Computed values

SrAs [R-3m, rhombohedral], wavelength: 633, thickness: 10 by r2SCAN+rVV10, for the best-conducting or the mean polarisation (remark: above a zero of ε1 at 0.30 eV that is too damped to count) => first plasmon energy Ep (best-conducting or mean polarisation) 6.99 eV
ScCl3 [R-3, rhombohedral] by HSE06 => calculated band gap 5.16 eV
ZrTi2Ta2Sb [P4/mmm, tetragonal] by the learned potential PET-MAD, at its own relaxed structure and not DFT's => volume after relaxation with a machine learning potential 18.93 Å3/atom, formation energy from a machine learning potential at its own optimized geometries -0.134 eV per atom, machine-learned force field energy above the hull of competing phases at MLFF-optimised geometries 242 meV atom⁻¹
MgB2O4 [P21] by r²SCAN => D_calc 3.27 g/cm³, energy relative to competing phases 47 meV atom⁻¹, cohesive energy 6.35 eV per atom
Li2ZrS3 [C2/c, monoclinic] by r2SCAN, of the electrons alone, at long wavelengths => optical refractive index 2.660, birefringence Δn 0.289
Au2ScInS4 [P2/m] by r²SCAN => magnetization M 0.00 Bohr magnetons per atom
LiTlCl4 [I-4, tetragonal] by r2SCAN, of the electrons alone, at long wavelengths => birefringence Δn 0.022, optical refractive index 1.772
KSbBr4 [Pnna, orthorhombic] by r2SCAN+rVV10 => E_form -1.11 eV per atom
Bi2InS4Cl [C2/m] by r2SCAN, of the electrons alone => birefringence Δn 0.264, optical refractive index 3.014
KScSe2 [R-3m, rhombohedral] by r2SCAN+rVV10 => lowest zone-centre optical mode frequency 114 cm^-1, top of the phonon spectrum at Γ with the LO–TO correction applied 299 cm^-1
NaCdP [P4/nmm, tetragonal] by r2SCAN+rVV10 with independent particles and HSE06's gap => independent-particle electronic dielectric constant 9.15, spread in the absorption edge across light polarizations 0.47 eV, linear absorption coefficient at a wavelength of 589 nm 8.24 per μm
SrPd2As2 [I4/mmm] by r²SCAN => lowest principal plasma energy 4.38 eV, total solar absorptance of a smooth, flat surface 48 %, plasmonic FOM (−Re ε/Im ε) at 633 nm 0.09, R at 633 nm 51 %, luminous transmittance in daylight (10 nm film) 44 %
K2CaBeF6 [Fm-3m, cubic] by r²SCAN => static dielectric constant κ 10.4
LiLuTe2 [P-3m1, trigonal], temperature: 600, bands: hse06, doping: 20 by Boltzmann transport at a constant relaxation time (r2SCAN's bands fitted to HSE06's, with spin-orbit coupling) => Seebeck coefficient at 600 K and an electron concentration of 10²⁰ cm⁻³ in the constant relaxation time approximation -266 μV K⁻¹, conductivity effective mass at an electron concentration of 10²⁰ cm⁻³ and 600 K 0.52 mₑ, n-type Fermi surface complexity factor Nv*K* at 10²⁰ cm⁻³ and 600 K 6.4, (S²σ)_max for electron doping (CRTA, τ = 10 fs, T = 600 K) 59.0 μW/(cm K²), n-type PF_max (best axis, 600 K, τ = 10 fs) 87.7 μW/(cm K²), peak σS² along the most favorable axis relative to σS² along the least favorable axis at equal n-type doping (600 K) 27.0
Sr(SCN)2 [Pnnm, orthorhombic] by PBEsol, of the electrons alone, at long wavelengths => optical refractive index 1.842, birefringence Δn 0.579
Tc3C [R-3m, rhombohedral] by r²SCAN => E_form 0.10 eV per atom